{"compound": "Si2O3I2", "space_group": "P321", "method": "HSE06", "calculated minimum direct band gap [eV]": 5.15}
{"compound": "Na2GeSeCl2", "space_group": "P21/m", "method": "HSE06", "calculated minimum direct band gap [eV]": 1.04}